[r2SCAN] Ba2ScAgO4 in P4/mmm: electron effective mass = 1.54 m0
[r2SCANh] ordered Cs0.5RbNa1.5P in R-3m, in the unit cell of CsRb2Na3As2: calculated minimum direct band gap = 1.026 eV
[r2SCAN+D3(BJ)] KNa2PO3S in Cm, -1.5% biaxial strain in the (001) plane, other dimensions held: calculated band gap = 4.83 eV
[PET-OMat-S (machine-learned potential)] LaGaSiN in P4/nmm: G_Hill = 22.52 GPa, Hill-averaged Young's modulus = 61.77 GPa, second-order elastic constant C11 = 87.88 GPa, second-order elastic constant C12 = 60.12 GPa, second-order elastic constant C13 = 78.13 GPa, second-order elastic constant C33 = 169.0 GPa
[PBEsol] Pd2CdCu3 in P4/mmm: ΔHf = -0.09 eV/atom
[HISS] CsScS2 in P6_3/mmc, uniaxial strain ∥ [1-100]: -4.5%, transverse dimensions constant (remark: without LO-TO splitting): ω_max(Γ) = 406 cm-1
[PBEsol] Sc2Co2RuIr in C2/m: cell volume per atom = 14.5 Å³/atom
[rev-vdW-DF2] ordered InP0.75Sb0.25 in R3m: G_Hill = 23.81 GPa, Hill-averaged Young's modulus = 62.00 GPa, second-order elastic constant C11 = 87.80 GPa, second-order elastic constant C12 = 37.62 GPa, second-order elastic constant C13 = 30.08 GPa, second-order elastic constant C33 = 98.19 GPa